Computed values

Task: estimate the r2SCAN+rVV10//rev-vdW-DF2 result for the surface step Rh(acac)_ad → Rh(CH$_3$C(O)CHC(CH$_2$)O)_ad + H_ad on rhodium (100) (acac: acetylacetonate) (remark: the same calculation in rev-vdW-DF2 missed its lab check).
Answer: intrinsic activation energy of the surface step, from the adsorbed reactant 0.26 eV